Simulation summary

Calculations on the gas-phase dissociative ionization e⁻ + SnMe2Cl2 → SnMeCl2 + CH3⁺ + 2 e⁻ with r2SCAN-D4//ωB97X-D3(BJ) (remark: not checked against measurements) yield a 0 K thermochemical limit for the reaction of 12.75 eV.
Calculations on a Zn atom (bonded to 5 O; 2.48 Å from the defect) at interstitial H (charge +1; as a hydroxyl; nearest metals Zn at 2.5 Å, Zn at 2.5 Å, In at 2.6 Å, Zn at 2.7 Å and In at 2.7 Å) in amorphous In-Ga-Zn-O (In:Ga:Zn = 1:1:4) with r2SCAN (remark: such values missed their lab check; a learned potential made the glass; includes a lasting rearrangement of the glass) yield a zinc-67 quadrupolar coupling C_Q of -6.9 MHz and an EFG tensor asymmetry of 0.62.
With B3LYP-D4/C-PCM, we obtain for the aqueous cleavage of the Si-O bond of Si(CH3)2-O in the ring Si(CH3)2O(SiH2O)2 (a cluster model of a low-k organosilicate) by acid hydrolysis with H3O⁺ (3 further explicit waters, etchant at 1 mol/L, direct path with no adduct) (remark: this method missed its lab check; probably too high, as the hydronium must stay beside the bond) a rise in G at 25 °C evaluated between the same two points as the ωB97M-V barrier of 106.0 kJ mol⁻¹.
With LDA on PBEsol geometries, we obtain for randomly placed Ti atoms on Si sites in TiSi2 (Cmcm) (6.1 per 100 lattice sites, or 9% of the Si sites) a g(EF), electronic density of states per atom at the Fermi level of 0.40 states/(eV atom).
Calculations on mode I cleavage on (100) in gold dialuminide (AuAl2) (Fm-3m) (fluorite-type structure, cut between atomic planes 1.50 Å apart, with Al outermost on one side and Au on the other) with PBEsol on rescaled r2SCAN geometries (remark: not checked against measurements) yield an ideal work of separation to form two surfaces relaxed with (1×1) periodicity of 3.36 J/m², an ideal work of separation W_sep to create two unrelaxed surfaces of 3.45 J/m² and a peak cohesive stress in unrelaxed cleavage, approximated by the stress at r2SCAN's peak-stress opening of 20.2 GPa.
With r2SCAN+rVV10, we obtain for a pseudomorphic Ru film on Os(0001) (1 monolayer) a work function (WF) of 5.03 eV, a shortest distance between the first layer and substrate Os atoms of 2.59 angstrom, a Bader charge per atom in the first layer of -0.05 e, an absolute Hirshfeld spin moment per atom of the top layer of 0.00 μB and a d-band center of the top layer relative to the Fermi level of -1.64 eV.
Calculations on NiCo2S4 (Fd-3m) (r2SCAN structure) with HSE06 + Boltzmann transport with a constant relaxation time (remark: the same calculation in r2SCAN missed its lab check on Hall coefficients for a constant mean free path) yield a low-field Hall coefficient R0 at T = 295 K of 0.860 ×10⁻¹⁰ m³/C.
With PBE0-D3(BJ)//ωB97X-D3(BJ), we obtain for the gas-phase dissociative electron attachment e⁻ + HfCl3(OiPr) → HfCl2(OiPr)⁻ + Cl (remark: not checked against measurements) a 0 K thermochemical limit for the reaction of 4.44 eV.
Calculations on the initial uptake of MoO2Cl2 after the inhibitor pyridine (100 Pa; a full layer wherever it stays) on bare Mo(110) surface against an AlN(0001) surface with mixed NH2/NH3 termination, three NH2 for every NH3 on the top Al atoms (precursor at 10 Pa) with transition-state theory on optB88-vdW//r2SCAN+rVV10 (no better than guessing on published processes) (remark: r2SCAN+rVV10 missed its lab check on sticking probabilities; first steps on ideal surfaces, not a film's selectivity; the limits are for a further step that takes 1 s or no time; this approach missed its lab check on selectivity; uptake on AlN is rough; uptake on Mo(110) is rough) yield a log10 uptake-rate ratio, Mo(110) over AlN, at 250 °C (lower bound) of -0.1, a log10 uptake-rate ratio, Mo(110) over AlN, at 400 °C (lower bound) of 0.1, a log10 uptake-rate ratio, Mo(110) over AlN, at 550 °C (lower bound) of 0.3, a log10(uptake rate on Mo(110) / uptake rate on AlN) at 250 °C, upper limit of 2.8, a log10(uptake rate on Mo(110) / uptake rate on AlN) at 400 °C, upper limit of 2.4 and a log10(uptake rate on Mo(110) / uptake rate on AlN) at 550 °C, upper limit of 2.2.
Calculations on F_{i} in CuAu-ordered Ga0.5Al0.5As (P-4m2) (an ordered alloy, with the pure elements as reservoirs) with rev-vdW-DF2 with HSE06 band edges (remark: a lower state may be missing; not checked against measurements) yield a formation energy with the Fermi level at midgap of -2.98 eV and a favored charge state for the Fermi level at the gap center of -1 e.
With harmonic transition-state theory on RPBE//rev-vdW-DF2, we obtain for the cyclo[CCCHCHCHCH](a) → cyclo[CCCCHCHCH](a) + H(a) step on a RuAl(100) slab with Al termination a log10 of the forward rate constant in s⁻¹ at 200 °C of -7.1, a log10 of the forward rate constant in s⁻¹ at 300 °C of -3.6, a log10 of the forward rate constant in s⁻¹ at 400 °C of -1.2 and a log10 kb (s⁻¹ per site, unit coverages) at 300 °C of 3.3.
Calculations on gaseous CdF2⁻ (doublet, anion of: cadmium difluoride) with ωB97X-D3(BJ) yield a zero-point energy correction of 0.056 eV.
Calculations on a 5-atom Ir cluster on bare RuO2(110) (lowest form found, unreacted with the surface) with RPBE (remark: the same calculation in r2SCAN+rVV10 missed its lab check; the slab's magnetism may be an artefact) yield a formation energy per atom with respect to bulk metal of 1.55 eV and a cohesive energy per atom of the adsorbed cluster, including its bonding to the surface, vs. free atoms (positive = bound) of 4.98 eV.
With PBEsol, we obtain for the band of the symmetric C-H stretch of CH3 bonded to N (4 modes per cell) at the reacting site before the step O-Hf(C5H5)(NMe2)2* → O-HfH(C5H5)(NMe2)* + MeN=CH2 (earlier: HfCp(NMe2)3 binds at O-H and loses NMe2 as HNMe2) on (101)-oriented alpha-cristobalite SiO2 with 4.9 Q3 Si-OH surface sites per nm² (1.6 nm² cell) a mean length of the bonds involved in the stretch of 1.110 angstrom.
With DLPNO-CCSD(T)/CBS//B3LYP-D4 plus ωB97M-V/SMD solvation, we obtain for the conversion of HCl and Ti(OH)3(NH2) to NH3 and TiCl(OH)3 in an aqueous medium (undissociated molecules at 1 mol/L in pure water, no explicit solvent) (remark: checked against only a few measurements) a ΔG at 25 °C of -21.1 kJ mol⁻¹.
Calculations on an unsupported (100) nanosheet comprising 8 cationic layers of antipolar Pbca-HfO2 (indexed on a 10.0 × 5.2 × 5.0 Å cell, bare) with HSE06 on r2SCAN+rVV10 geometries (remark: not checked against measurements; the k-mesh can miss a band edge) yield a VBM depth below the mean vacuum level of the two faces of 8.16 eV, an electron affinity χ (two-surface average) of 2.78 eV and a computed electronic band gap (counting any surface states) of 5.38 eV.
With rev-vdW-DF2, we obtain for an ordered monolayer of the carboxylic acid C7H6O2 (R-COOH → RCOO* + ½ H2, R = phenyl) on bare Cu(111) (3.64 molecules per nm², 1 per cell) a number of adsorbate–surface bonds averaged over the molecules of 2 per molecule and a mean d(O_mol–Cu_surf) of 1.99 angstrom.
With r2SCAN, we obtain for Heusler Ni2TiGa (Fm-3m) (r2SCAN structure) (remark: the lattice has imaginary phonons at 295 K in one or more functionals) a product of bulk resistivity and electron mean free path, ρ₀λ, for constant mean free path of 9.71 ×10⁻¹⁶ Ω m².
Calculations on a Cl atom (bonded to Ge of the surface) of reacted ClF3 (split into Cl (on Ge) and 3 × F (on Ge)) on bare Ge(100), with buckled dimers (p(2×2)) (coverage 0.78 per nm²) with r2SCAN ΔSCF on r2SCAN+rVV10 geometries (remark: other products may be lower) yield a Cl 2p3/2 core-level binding energy (CLBE, from the surface's pre-adsorption vacuum level, aligned to one measured peak) of 203.06 eV.
With HSE06 on r2SCAN+rVV10 geometries, we obtain for wurtzite GaN with Sc on 33.3% of the cation sites, with the dopants confined to every second basal plane (stress-free, Ga32Sc16N48 cell) (remark: this method missed its lab check) a computed electronic band gap (counting any defect levels) of 3.54 eV.
With LAK on r2SCAN geometries, we obtain for 3C-SiC (F-43m) with Ge on 6.25% of the C sites (3.0×10²¹ cm⁻³) (periodic array of neutral dopants, at the undoped r2SCAN lattice, no spin-orbit coupling) (remark: not checked against measurements) a number of free carriers each dopant contributes to the host bands of 0.00.
Calculations on I atom loss on electron ionization of gas-phase GeH2I (giving the loosely bound complex GeH2⁺ and 2e⁻) with ωB97M-V//ωB97X-D3(BJ) (remark: not checked against measurements) yield a 0 K thermochemical limit for the reaction of 10.43 eV.
With r2SCAN+rVV10, we obtain for tetragonal (P42/nmc) Hf0.5Zr0.5O2 with Ba on 3.12% of the cation sites and compensating vacancies on 1.56% of the O sites (stress-free, one quasi-random Zr16Hf15BaO63 cell) (remark: the tetragonal cell is distorted, and is tetragonal only on average) an average Born effective charge of Ba of 2.80 e, an average Born effective charge of Hf of 5.25 e, an average Born effective charge of Zr of 5.39 e and an average Born effective charge of O of -2.66 e.
With r2SCAN on r2SCAN+rVV10 geometries, we obtain for an F atom (bonded to Nb; F-Nb 1.84 Å; one of 3 alike) of gaseous niobium pentafluoride (NbF5) (isolated molecule) a Bader charge on F in the ground state of -0.60 e and a net Bader charge of the core-ionized fluorine atom, core-hole charge included of 0.08 e.
Calculations on the reaction NO* → N* + O* on Al-terminated γ-TiAl(110) with rev-vdW-DF2 (remark: this method missed its lab check; no saddle was found on the path) yield a barrier along the proposed path, relative to the adsorbed reactant of 0.00 eV.
Calculations on an unsupported (111) nanosheet comprising 5 cationic layers of orthorhombic Pca21-ZrO2 (polar axis c, with 2 × (O replaced by 2 F) on each face per 46 Å² cell) with one-shot HSE06 on r2SCAN+rVV10 orbitals and geometries (remark: not checked against measurements; it may have no barrier to the lower form; only metastable; the k-mesh can miss a band edge) yield an E_vac − E_CBM(bulk) at the positive polar face of 3.39 eV and a χ (bulk CBM, P⁻ surface) of 4.69 eV.
Calculations on an O vacancy (charge 0; 0.4 Å into the Si from the interface; nearest its centre are Si at 1.3 Å, Si at 1.4 Å and O at 2.4 Å) in a stack of SiO2/Si(001) stack compressed biaxially by 1.5% with PBEsol on HSE06 geometries (remark: atoms' shifts narrowly missed their lab check; one small model of the interface) yield a defect-induced Si 2p XPS binding energy shift in the initial-state approximation, averaged over 2 atoms located 4.1 Å from the center of the defect of -0.03 eV.
With PBEsol, we obtain for (Y, Ta)-codoped t-Hf0.5Zr0.5O2 (P42/nmc) with dopants on 12.5% and 12.5% of cation sites, respectively (stress-free, one quasi-random Hf12Zr12Y4Ta4O64 cell) (remark: not checked against measurements) a tr(ε∞)/3 of 5.32.
Calculations on an O atom (neighbours Ga at 1.85 Å (which has 4 O), Ga at 1.88 Å (4 O), Ga at 2.08 Å (5 O); 2.62 Å from the defect) at an O vacancy holding one H (charge 0; as H on metal; the missing O was bonded to 3 Ga; nearest metals Ga at 1.7 Å, Ga at 1.8 Å, Ga at 2.1 Å, Ga at 3.4 Å and Ga at 3.4 Å) in amorphous-phase Ga2O3 with r2SCAN (remark: not checked against measurements; a learned potential made the glass; this form is never the stable one in HSE06) yield a Fermi contact coupling A_iso of ¹⁷O of -26.2 MHz, a ¹⁷O hyperfine principal value (smallest in magnitude) of -19.9 MHz, an intermediate-magnitude ¹⁷O A-tensor principal component of -20.1 MHz and a ¹⁷O hyperfine tensor eigenvalue of greatest magnitude of -38.6 MHz.
With PBE0-D3(BJ) on r2SCAN+rVV10 geometries, we obtain for one HF molecule in BPSG (Si28B6P4O75 model, Si:B:P = 14:3:2) (remark: not checked against measurements; the glass is a bond-switching model; for the intact gas, which may also react with the glass) a median activation energy of permeability for 5 model cells (peak of the lowest-barrier path across the glass, gas-phase reference) of 0.01 eV and a median diffusion activation energy ED (5 cells, maximum along the most favourable pathway through the glass, measured from the most stable site) of 0.70 eV.
Calculations on an H atom (of a hydroxyl; nearest O at 0.981 and 2.11 Å; its O has In at 2.19 Å (which has 6 O), In at 2.20 Å (6 O), Zn at 2.27 Å (4 O)) at interstitial H (charge +1; as a hydroxyl; nearest metals In at 2.6 Å, In at 2.6 Å, Zn at 2.8 Å, Ga at 3.0 Å and Ga at 3.0 Å) in amorphous InGaZnO4 of low density (5.53 g/cm³) with HSE06 on r2SCAN geometries (remark: such values missed their lab check, which had only other elements; a learned potential made the glass) yield a ²H quadrupolar coupling constant (C_Q) of 0.252 MHz and an EFG tensor asymmetry of 0.05.
With PBE0-D3(BJ)//ωB97X-D3(BJ), we obtain for the gas-phase dissociative electron attachment e⁻ + P(NMe2) → P + NMe2⁻ (remark: not checked against measurements) a 0 K thermochemical limit for the reaction of 2.41 eV.